| formula | case | functional | isotropic ¹⁷O hyperfine constant A<sub>iso</sub> [MHz] | ¹⁷O anisotropic HFCC A<sub>aniso</sub> (A∥ = A<sub>iso</sub> + 2A_aniso) [MHz] | quadrupolar coupling constant χ of oxygen-17 [MHz] | atomic spin population (Voronoi partitioning) [electrons] |
|---|---|---|---|---|---|---|
| m-HfO<sub>2</sub> | Mg<sub>Hf</sub>–Ta<sub>Hf</sub> pair, charge -2, spin 1/2, about C1 symmetry, nucleus: O with 1 Ta at 1.98 Å, 1 Hf at 2.00 Å and 1 Mg at 2.04 Å, 1.98 Å from the atom with the most spin | PBEsol on HSE06 geometries | 1.97 | -1.43 | 1.25 | 0.013 |